Compound  Space group  Theory  Shear modulus [GPa]  Elastic modulus (E) [GPa]
Ag13Au3  Amm2  r²SCAN  29  79
Ga15FeSi8Te8  C2, no. 5  r²SCAN+rVV10  33  82
GaCo2Nd2  Immm, no. 71  r²SCAN  25  67
HfNb2Re  Immm  r²SCAN  76  200
MnCo2Ga4  P4/mmm  r²SCAN  67  166
Pd3NaSi2  Imm2, no. 44  r²SCAN  52  135
MnTi4Sb2  I4/mcm, no. 140  r²SCAN  59  143
CaLa2Bi2  P4/mbm  GGA-PBEsol  32  78
AlCd2CuTe4  I-42m, no. 121  r²SCAN+rVV10  18  49
Ag6HgIn  Amm2  r²SCAN  23  64
Al7CuSr2  P-4m2, no. 115  r²SCAN  35  89
Ba7Ti2Nb4O21  R-3m  r²SCAN  60  156
Zr3O  R-3c, no. 167  r²SCAN  64  166
Ti8O13  R-3, no. 148  r²SCAN  83  215
GaCu2GePS3  Cm, no. 8  r²SCAN  43  111
Sn5Ag6Dy3  Immm, no. 71  r²SCAN+rVV10  37  97
OsNiCa2O6  P2_1/c, no. 14  r²SCAN  60  160
MnMo3Sb4O4F36  P1  r²SCAN+rVV10  10  26
Ni4Al  I4/m  r²SCAN+rVV10  89  233
CrSrTeO6  P312, no. 149  r²SCAN  47  123
Pt2Bi2O7 pyrochlore  -  r²SCAN  83  218
Tl9Ir4Y11  Cmmm, no. 65  r²SCAN  32  83
Cr3B4  Immm, no. 71  GGA-PBEsol  223  543
HgY3Te2  Immm, no. 71  r²SCAN+rVV10  34  86
ZnAu3Ba3  Imm2, no. 44  r²SCAN  14  37
InRu4Zr3  R-3m, no. 166  r²SCAN  89  232
ZnCuSc  Amm2, no. 38  r²SCAN  55  140
Hf6Sr24O35Te  P1, no. 1  r²SCAN  42  107
Pd6Pr3Sb5  Pmmn, no. 59  r²SCAN  33  89
RhGeTe4  P2/m, no. 10  r²SCAN+rVV10  31  79
YKRb2F6  P2_1/c, no. 14  r²SCAN  13  35
SmSnF7  P21/c  r²SCAN  33  81